First-principles data

When a (10-10)-oriented LaC₈ surface [P6/mmm] (8.6 Å slab) is calculated with r2SCAN+SOC, the density of states within about 0.2 eV of the Fermi level is 0.240 states/eV per atom.